Q: What does DFT-HSE06 give for NbTa₈ (110) (space group I4/mmm, #139) (thickness t = 7.0 Å)?
A: The calculated E_g is 0.00 eV.

Task: estimate the HISS result for low-temperature orthorhombic sodium cyanide (space group Pmmn, #59).
Answer: calculated E_g 7.76 eV